DFT results

CoSi₂ (cobalt disilicide) (space group Fm3̄m), Mnᵢ by r2SCAN → relaxation volume in a 192-site supercell 6.2 Å³, nearest defect atom–Si distance 2.45 Å, Bader charge of the Mn defect atom 0.47 e, local magnetic moment of the Mn defect atom, positive when parallel to the cell's total moment 2.29 μB
wurtzite AlN alloyed with Zn and Hf at 8.33% and 8.33% of the cation sites, respectively, (0001) film at -3% biaxial strain, one quasi-random Al40Zn4Hf4N48 cell by r2SCAN+rVV10 → mean Z*⊥(N), perpendicular to c -2.58 e, average Born effective charge of N along the c axis -2.75 e
Al2La (space group Fd-3m), Al vacancy by r2SCAN (remark: this method missed its lab check on diffusion in compounds) → Em 0.93 eV, sum of defect formation energy and migration barrier, stoichiometric crystal at 300 °C 2.31 eV
the reaction cyclo[C(C(CH2)(CH3))CH(O)CHC(CH2)CHCH]* → cyclo[C(C(CH2)2)CH(O)CHC(CH2)CHCH]* + H* on Ru(0001) by optB88-vdW//rev-vdW-DF2 (remark: the same calculation in rev-vdW-DF2 missed its lab check) → forward barrier Ea,fwd, referenced to the adsorbed reactant 0.16 eV
isolated neutral Sc–Kr atom pair, lowest electronic state found, relative to the separate atoms by scalar-relativistic Hartree-Fock (remark: not checked against measurements) → interatomic potential at 1.2 Å 68.79 eV, interatomic potential at 1.3 Å 48.92 eV, interatomic potential at 1.4 Å 35.11 eV, interatomic potential at 1.5 Å 25.33 eV, interatomic potential at 1.6 Å 18.30 eV, interatomic potential at 1.8 Å 9.534 eV
gas-phase reaction MoO2Br2 + SiH3OSiOSiH3 → MoO2(SiBr(OSiH3)2)Br, second reactant: a molecular model of a twofold Si, which is a silylene; surface modeled: silica by ωB97X-D3(BJ) (remark: a species has a lower, rearranged form) → distance in the product between the formerly bonded Mo and Br atoms 3.64 Å, BO_Mayer(Mo–Br) of the broken bond in the product 0.08, r_Mo–Si (new bond, product geometry) 2.52 Å, Mo–Si Mayer bond order in the product (new bond) 0.88, r_Si–Br (new bond, product geometry) 2.22 Å, Si–Br Mayer bond order in the product (new bond) 1.10
clean (110) surface of tungsten, reaction MoF6 → MoF5* + F* at a full inhibitor layer of acetic acid (bound by AcOH → C2H3O2* + ½ H2; 7.4 per nm²), less one molecule per cell,, 1.48 nm² cell, gas at 10 Pa by transition-state theory on r2SCAN+rVV10 (remark: not checked against measurements; a product has no bond to the surface, and might desorb; each molecule is taken to wait as the bound ion; with estimated vibrations) → lg(k_rev/s⁻¹), T = 400 °C 2.7
SiO₂ on the (0001) and (000-1) surfaces of 4H-SiC, Si atom (bonded to 3 O at 1.62 to 1.68 Å and 1 C at 1.85 Å; 2.6 Å from the defect's centre; 0.9 Å into the amorphous SiO2 from the interface at the C face (000-1) of 4H-SiC) at an O vacancy (charge -1; spin moment 1 μB; 1.7 Å into the amorphous SiO2 from the interface at the C face (000-1) of 4H-SiC) in a stack by r2SCAN ΔSCF on HSE06 geometries (remark: atoms' shifts narrowly missed their lab check; one small model of the interface; the mean of any spin-split line; the frozen core made Si's shifts 12% too large in test molecules) → Si 2p chemical shift relative to the same atom in the absence of the defect -0.73 eV
the gas-phase dissociative electron attachment e⁻ + Zr(MeCp)2(OMe) → Zr(MeCp)2 + OCH3⁻ by PBE0-D3(BJ)//ωB97X-D3(BJ) (remark: not checked against measurements) → thermochemical threshold at 0 K 3.21 eV
gaseous IrClBr, name: bromochloroiridium by ωB97M-V without VV10//ωB97X-D3(BJ) (remark: not checked against measurements) → electronic contribution to the mean static polarizability 11.5 Å³
unsupported (112) nanosheet comprising 8 cationic layers of t-Hf₀.₅Zr₀.₅O₂ (P42/nmc), indexed on a 3.6 × 3.6 × 5.2 Å cell, Hf and Zr in alternate planes, with 1 H2O taken up on each face per 37 Å² cell by r2SCAN+rVV10 (remark: not checked against measurements; it may have no barrier to the lower form; sensitive to the arrangement of H; only metastable) → average M–O_3c bond length at the higher-vacuum-level surface 2.09 Å, average partial charge (Bader) of O with cation coordination number 3 at the higher-vacuum-level termination -1.31 e, average bond length of OH bonded to 1 cation on the surface with the higher vacuum level 1.96 Å, average net Bader charge of OH with 1 cation neighbor at the higher-vacuum-level surface -0.63 e
wurtzite CoO(0001) with 5.7 bridging OH per nm² (a model of cobalt's native oxide), H2 adsorbed, 1.40 nm² cell by r2SCAN+rVV10 → adsorption-induced change in cell dipole moment, positive with the positive end outward 0.00 e Å, zero-point energy (ZPE) contribution to the adsorption energy 0.06 eV, adsorption entropy ΔS_ads at 250 °C and 1 bar, harmonic approximation -77 J/(mol K)
CCCC(a) → CCC(a) + C(a), Al₃Sc(111), Al/Sc termination by harmonic transition-state theory on rev-vdW-DF2 (remark: this method missed its lab check on barriers) → log₁₀ of the forward rate constant kf (s⁻¹) at 200 °C -1.2, log₁₀ of the forward rate constant kf (s⁻¹) at 300 °C 1.3, log₁₀ of the forward rate constant kf (s⁻¹) at 400 °C 3.1
oxygen-vacancy–nitrogen complex near the interface of an amorphous SiO₂ film on amorphous InGaZnO₄, 3.3 Å into the amorphous InGaZnO4 from interface 1 by TASK (remark: one site in one model; a metastable level in HSE06; the glass itself may hold the carrier; the same calculation in HSE06 missed its lab check) → E(0/-1) − EV, with EV of amorphous InGaZnO₄ 0.94 eV
gaseous GeI2, name: diiodogermylene by PBE0-D3(BJ)//ωB97X-D3(BJ) (remark: not checked against measurements) → AIE 8.86 eV, EA (adiabatic) 1.90 eV
ligand-loss step Al(N(CH₃)₂)F_ads → AlF_ads + N(CH₃)₂_ads on the Al/Ir-terminated IrAl(110) slab by harmonic transition-state theory on RPBE//rev-vdW-DF2 → log₁₀ of the forward rate constant kf (s⁻¹) at 200 °C 3.1, log₁₀ of the forward rate constant kf (s⁻¹) at 300 °C 4.7, log₁₀ of the forward rate constant kf (s⁻¹) at 400 °C 5.9, common logarithm of the rate constant of the back reaction in s⁻¹ per site, at 300 °C and unit coverages 9.9
an extra La atom in organosilicate glass (SiCOH) with one methyl group to each Si, charge +1, Fermi level at mid-gap, mean over cells' lowest sites by r2SCAN+rVV10 on r2SCAN geometries (remark: not checked against measurements; the glass is a bond-switching model) → E_sol (ref. bulk La) -0.58 eV, E_sol vs. isolated La atom -4.80 eV
gaseous MoHF5, name: pentafluorohydridomolybdenum by binary-encounter-Bethe (BEB) theory on Hartree-Fock orbitals with an ωB97M-V threshold (remark: not checked against measurements; Hartree-Fock's electronic state may differ from DFT's) → electron-impact total ionization cross section (TICS) at 15 eV 0.101 Å², electron-impact total ionization cross section (TICS) at 20 eV 0.577 Å², electron-impact total ionization cross section (TICS) at 30 eV 3.06 Å², electron-impact total ionization cross section (TICS) at 50 eV 6.00 Å², electron-impact total ionization cross section (TICS) at 70 eV 7.39 Å², electron-impact total ionization cross section (TICS) at 100 eV 8.17 Å²
an isolated pair of neutral Cr and Pt atoms, lowest electronic state found, spin-unrestricted by scalar-relativistic LDA (remark: unlike r2SCAN's) → Nα − Nβ at R = 1.2 Å 2
HfO₂ (hafnia) (space group Pca2₁), Nb_Hf by r2SCAN (remark: the spin is unsure) → unpaired electron count at charge +1 0.0, unpaired electron count at charge 0 1, unpaired electron count at charge -1 2, unpaired electron count at charge -4 1, unpaired electron count at charge -5 0.0, μ_Nb in the PAW sphere at defect charge state q = 0 0.77 μB
clean InP(110), reaction SiH4(g) → SiH3* + H* (dissociative adsorption; SiH3 goes to the P atom and H to the In atom) at two bonded surface atoms (bare In and bare P), 1.47 nm² cell by r2SCAN+rVV10 → length of the newly formed Si–P bond in the product 2.23 Å, length of the newly formed H–In bond in the product 1.73 Å
the reaction Al(iPr-amd)(C2H5)* → Al(iPr-amd)* + C2H5* on Al/Co-terminated CoAl(110), iPr-amd: N,N'-diisopropylacetamidinate by rev-vdW-DF2 (remark: this method missed its lab check) → forward barrier Ea,fwd, referenced to the adsorbed reactant 0.09 eV
shorted metal-ferroelectric-metal structure of Pca2_1 HfO₂(001) with Ti-terminated TiN(111) as top and bottom electrodes, 8 cation planes thick, rock-salt TiN strained to fit the film, abrupt single-domain model, polarization counted from cubic fluorite by r2SCAN+rVV10 (remark: not checked against measurements) → out-of-plane polarization Pz of the film's central structure, evaluated at zero field with cubic fluorite as the reference 55.3 μC/cm², mid-film electric displacement 55.3 μC/cm², out-of-plane strain at the film center relative to bulk with the same in-plane lattice parameters -0.1 %, bulk value of the average out-of-plane cation–anion polar shift 0.29 Å
pristine aluminum (111) substrate, C atom (bonded to 3 H and C) of intact adsorbed acetic acid, coverage 0.91 per nm² by r2SCAN+rVV10 → length of the shortest carbon–hydrogen bond 1.09 Å, d_max(C–H) 1.10 Å, d(C–C) 1.50 Å, height relative to the topmost heavy atom of the surface before adsorption 3.3 Å
gas-phase reaction Ru(CO)4(NMe3) → Ru(CO)4 + NMe3 by a collision-limit estimate on PBE0-D3(BJ) (remark: not checked against measurements) → log10 k∞ (s⁻¹), upper bound, 200 °C 8.4, log10 k∞ (s⁻¹), upper bound, 300 °C 10.4, log10 k∞ (s⁻¹), upper bound, 400 °C 11.7
β-silicon nitride (space group P6₃/m), Al_Si, in its lowest form at each charge by HSE06 (remark: not checked against measurements) → lowest of the three principal elastic dipole components, charge -1, Fermi level pinned to the VBM (positive = lattice dilation) 5.5 eV, intermediate principal double-force moment of the defect (elastic dipole, positive = expansive), charge -1, Fermi level at the top of the valence band 8.0 eV, largest principal elastic dipole component, q = -1, Fermi level referenced to and set at the VBM (positive sign for lattice dilation) 9.3 eV
Ge (germanium), N_Ge, at the measured lattice, charge 0, spin 1/2, about C3v symmetry, nucleus: Ge with 4 Ge at 2.45 to 2.47 Å, 6.35 Å from the atom with the most spin, mean of 6 alike by DD-PBE0 on HSE06 geometries (remark: probably depends on the cell's size; sensitive to the k-mesh) → N↑ − N↓ in the atom's Voronoi cell 0.010 electrons
MoSi₂ (molybdenum disilicide) (space group I4/mmm), off-center P on the Mo site by LAK + defect scattering theory (remark: not checked against measurements; only the initial slope, as a whole at.% may add far less) → average residual resistivity per at.% over crystal directions, dilute limit 195 μΩ cm per at.%
polar orthorhombic (Pca21) ZrO2 with Ca on 3.12% of the cation sites and compensating vacancies on 1.56% of the O sites, (111) film at -3% biaxial strain, one quasi-random Zr31CaO63 cell, single domain, axis 1 the long one and 3 along the polarization as counted from fluorite by r2SCAN+rVV10 (remark: not checked against measurements) → effective d33 of a film clamped by its substrate, along the film normal -6.57 pm/V
amorphous SiO2 with 4.1 OH per nm², isopropoxodimethylaluminium adsorbed on a full inhibitor layer of bis(dimethylamino)dimethylsilane (bound by SiMe2(NMe2)2 + H* → SiC4H12N* + C2H7N; 2.1 per nm²), 1.45 nm² cell by rev-vdW-DF2//r2SCAN+rVV10 (remark: not checked against measurements; one patch of a glass that a learned potential made; the slab has a lower form) → molecular ΔE_ads (negative for binding) -1.24 eV
O-loss channel forming V(OH)⁻ in DEA to gaseous VO(OH) by CCSD(T)//ωB97X-D3(BJ) (remark: not checked against measurements; some of this molecule's thresholds have a large triples correction) → thermochemical threshold at 0 K 5.83 eV
gaseous RuHF2 by ωB97M(2)//PBE0-D3(BJ) → energy of the broken-symmetry doublet relative to the quartet 62.3 kJ/mol